{"formula": "CdLa2Cl8", "sg": "C2/m, No. 12", "xc": "HSE", "theoretical bandgap energy [eV]": 5.17}
{"formula": "FeIr3", "sg": "Cmmm", "xc": "r²SCAN", "theoretical bandgap energy [eV]": 0.00}
{"formula": "Pa6CCl15", "sg": "I4mm, No. 107", "xc": "r2SCAN+rVV10", "theoretical bandgap energy [eV]": 0.55}
{"formula": "VCaSeO6", "sg": "P-31c, No. 163", "xc": "HSE", "theoretical bandgap energy [eV]": 2.82}
{"formula": "PbNa4Si2Te6", "sg": "C2, No. 5", "xc": "HSE", "theoretical bandgap energy [eV]": 2.08}
{"formula": "Sn3Pt2RhLa3", "sg": "P-62m, No. 189", "xc": "HSE", "theoretical bandgap energy [eV]": 0.00}
{"formula": "SmLa2K3S6", "sg": "C2/m, No. 12", "xc": "HSE", "remark": "4f levels left out", "theoretical bandgap energy [eV]": 3.38}
{"formula": "Nb7Li3O19", "sg": "P6_3/m, No. 176", "xc": "HSE", "theoretical bandgap energy [eV]": 3.59}